Al2NP (Pmc21) was studied in GGA-PBEsol, where its aggregate compressional wave velocity V$_{P}$ equals 8.727 km/s, its transverse elastic wave velocity in the polycrystal equals 4.777 km/s and its elastic Debye temperature θ$_{D}$ equals 647.0 K.
Within GGA-PBEsol, a (100) thin film of N2 Sr1 Ti1 (thickness ≈ 10 Å) is found to have a calculated min. direct gap of 1.228 eV.
Within HSE, Pd$_{\mathrm{Cu}}$ in Al3 Cu2 Ni1 Sc1 Y2 (No. 38) (substituted fraction x = 1/8) is found to have a ΔE$_{sub}$ of -1.55 eV.
HfTaSe (P4/nmm) was studied in vdW-DF3-opt2 (remark: doubtful: it includes the strain energy of another functional's geometry), where its E$_{f}$ equals -0.79 eV per atom.
Mn1 Ni3 Sc2 (No. 194) was studied in SCAN+rVV10, where its magnetization M equals 0.61 μB per atom.
Ag1 Bi2 F1 O3 (010) (No. 11) (film 3.5 angstroms in thickness) was studied in SevenNet-l3i5+D3(BJ) (machine-learned potential), where its γ$_{surf}$ equals 0.50 J/m².
Y$_{\mathrm{Mo}}$ (12-fold site) in B2 Mo3 (No. 127) (with 4.17% yttrium) was studied in r²SCAN, where its a equals 6.048 Å, its unit-cell edge length c equals 3.161 Å, its ⟨d⟩ from the doped site to its 12 NNs equals 2.709 Å and its per-atom volume change ΔV/V$_{0}$ equals 1.796 %.
Within r²SCAN, neutral V$_{\mathrm{Au}}$ in Al6 Au2 Pd1 (No. 12) (45-atom simulation cell) is found to have a density of states within about 0.4 eV of the Fermi energy of 0.316 states/eV per atom.
Ti$_{\mathrm{Zr}}$ in Ge1 Pd9 Zr2 (No. 123) (substituted fraction x = 1/4) was studied in r2SCAN+rVV10+SOC, where its ΔE$_{sub}$ equals 0.78 eV.
Neutral C$_{\mathrm{i}}$ in C1 Hf1 N3 Ti3 (No. 38) (32-atom cell, μ$_{i}$ = μ$_{i}$(pure element)) was studied in r²SCAN, where its defect formation energy equals 5.07 eV.
Within r²SCAN, Lu substituting for Ir in IrGe4 (P3121) (1 in 6) is found to have an a of 6.242 Å, a unit-cell edge length c of 8.099 Å, a ⟨d⟩ from the doped site to its 8 NNs of 2.883 Å and a per-atom volume change ΔV/V$_{0}$ of 3.757 %.
Within HSEsol, the (110) surface of RuO2 (P42/mnm) (9.5 Å film) (remark: doubtful: it includes the strain energy of another functional's geometry) is found to have a γ$_{surf}$ of 1.79 J/m².
Within HSE, Ca5 La1 N4 (010) (No. 12) (film 7.2 angstroms in thickness) (remark: doubtful: it includes the strain energy of another functional's geometry) is found to have a γ$_{surf}$ of 0.89 J/m².
In4 Mg1 Ni2 (No. 166) was studied in HSE12s, where its calculated electronic band gap equals 0.00 eV.
Au1 Ni2 Sn1 (No. 139) was studied in HSE, where its density of states within about 0.2 eV of the Fermi energy equals 0.337 states/eV per atom.
Within GGA-PBEsol, Al$_{\mathrm{In}}$ (site 2 of 3) in Ag1 Ba2 In4 Zn3 (No. 21) (substituted fraction x = 1/12) is found to have an a of 6.608 Å, a lattice parameter b of 6.622 Å, a unit-cell edge length c of 11.30 Å, a ⟨d⟩ from the doped site to its 4 NNs of 2.685 Å and a per-atom volume change ΔV/V$_{0}$ of -1.070 %.
Within LDA, Fe2 Ni2 Pd1 Pt1 (101) (No. 123) (film 5.1 angstroms in thickness) (remark: doubtful: it includes the strain energy of another functional's geometry) is found to have a γ$_{surf}$ of 2.73 J/m².
The (010) surface of Be2ZnSe3 (Cc) (11.3 Å film) was studied in optB86b-vdW, where its calculated electronic band gap equals 2.59 eV.
Within r²SCAN, neutral V$_{\mathrm{Hf}}$ (14-fold site) in Hf6 Mn1 Zr2 (No. 189) (27-atom simulation cell) (remark: doubtful: a label or description may not fit the structure that was computed) is found to have an average outward movement of the atoms coordinating the defect site of -0.350 Å.
C2 S1 Si1 Ti4 (No. 187) was studied in GGA-PBEsol, where its bulk modulus K equals 184 GPa.
Ag1 Au1 Cr2 Pd4 (No. 139) was studied in r²SCAN, where its ρ equals 11.24 g/cm³, its nearest-neighbor distance averaged over all atoms equals 2.770 Å, its a equals 5.692 Å, its unit-cell edge length c equals 7.614 Å, its mean interatomic distance between gold and its 12 nearest neighbouring atoms equals 2.795 Å and its mean interatomic distance between silver and its 12 nearest neighbouring atoms equals 2.795 Å.
Neutral V$_{\mathrm{Sn}}$ (next to 3 Au and 3 Cu) in Au2 Co1 Cu1 Sn4 (No. 156) (32-atom simulation cell) was studied in HSE12s, where its density of states within about 0.4 eV of the Fermi energy equals 0.398 states/eV per atom.
The (101) surface of BaAl2Te4 (P4/nbm) (10.5 Å film) was studied in GGA-PBEsol (remark: doubtful: the cells may differ in a second way, such as a distortion that only some of them made, so their differences needn't come from the stated change), where its ionization potential equals 5.23 eV.
Within HSE, neutral V$_{\mathrm{Cl}}$ (site 1 of 2) in Ag2 Bi1 Cl6 Li1 (No. 146) (30-atom simulation cell) is found to have a calculated largest energy gap near the Fermi level of 1.276 eV, a calculated energy gap between occupied and unoccupied states of 1.263 eV, a total magnetization of the cell of 1 μ_B and a highest spin moment of any atom of 0.376 μ_B.
Within GGA-PBEsol, Zn substituting for In in Pd3In (Pmmn) (1 in 8) is found to have a density of states within about 0.4 eV of the Fermi energy of 0.598 states/eV per atom.
Cu4 S4 Zr1 (No. 121) was studied in MS0 (remark: doubtful: it includes the strain energy of another functional's geometry), where its E$_{f}$ equals -0.58 eV per atom.
Ba1 Ga5 Zn2 (No. 71) was studied in WC, where its calculated electronic band gap equals 0.00 eV.
Pt2 Sn1 Y1 (No. 194) was studied in r2SCAN+rVV10+SOC (remark: doubtful: it includes the strain energy of another functional's geometry), where its E$_{f}$ equals -1.06 eV per atom.
Within GGA-PBEsol, Al$_{\mathrm{Sn}}$ in Cd3 Se4 Sn1 (No. 121) (substituted fraction x = 1/4) is found to have a ΔE$_{sub}$ of -0.57 eV.
Neutral V$_{\mathrm{Te}}$ in Cu3 Si1 Te4 (No. 121) (32-atom simulation cell) was studied in r²SCAN, where its density of states within about 0.4 eV of the Fermi energy equals 0.400 states/eV per atom.
Within r2SCAN+D3(BJ), Cu$_{\mathrm{Mg}}$ (site 3 of 3) in Al1 Mg2 Pt3 (No. 65) (substituted fraction x = 1/12) is found to have a density of states within about 0.4 eV of the Fermi energy of 0.207 states/eV per atom.
Within DD-r2SCANH, Au$_{\mathrm{Mn}}$ in C1 F1 K1 Mn1 O3 (No. 188) (substituted fraction x = 1/6) (remark: not the ground state) is found to have a calculated largest energy gap near the Fermi level of 4.400 eV, a calculated energy gap between occupied and unoccupied states of 4.400 eV, a total magnetization of the cell of 24 μ_B and a highest spin moment of any atom of 4.490 μ_B.